Calculated properties

According to r²SCAN, a free-standing 2.3 nm diameter [110] nanowire of Au (Fm-3m) (69 atoms per repeat) (remark: not checked against measurements) has an energy per atom relative to the bulk crystal at 0 K of 0.187 eV atom⁻¹ and an excess energy normalized by the nominal surface area at 0 K of 0.98 J m-2.

According to TASK on r²SCAN geometries, rhombohedral (R3m) InGaZnO4 in which 1% of the O is replaced by H ([H] = 4.9×10²⁰ cm⁻³) (Ga and Zn separated into different layers, periodic neutral dopants, 1Ga+3Zn neighbor site, undoped r2SCAN lattice parameters, w/o SOC) (remark: the same calculation in HSE06 missed its lab check) has a Drude effective mass in the c direction of the dopant-free host with the same number of electrons in rigid bands of 0.376 m_e and a free-carrier optical mass for light polarized perpendicular to c (rigid-band host, equal electron concentration) of 0.366 m_e.